First-principles data

Calculations on MoTi₃S₆Se₂ in C2/m with DFT-r2SCAN yield a calculated band gap Eg of 0.0 eV. With PBEsol+U, we obtain for NaLiAuF₆ in P3̄1c (using the NaLiCuF₆ cell parameters) a calculated band gap Eg of 0.0 eV.